Simulation summary

crystal  space group  functional  energy of formation [eV/atom]
strontium manganese trioxide (SrMnO3)  Pm-3m  r2SCAN+U  -2.51